First-principles data

With DFT-r2SCAN, we obtain for NdThOs3Si3 (space group P4/nmm) (plane: (0 0 1), along: 1 0 0) an ideal shear strength on the (001) plane along the a axis of 4.6 GPa and a shear strain at peak stress of 10 %.

Calculations on Ti₂ZnN MAX phase (plane: (0 0 1), along: 1 0 0) with DFT-r2SCAN yield an ideal shear strength on the (001) plane along the a axis of 6.8 GPa and a shear strain at peak stress of 10 %.

Calculations on NdYOs3Si3 (space group P4/nmm) (plane: (0 0 1), along: 1 0 0) with DFT-r2SCAN yield an ideal shear strength on the (001) plane along the a axis of 4.6 GPa and a shear strain at peak stress of 10 %.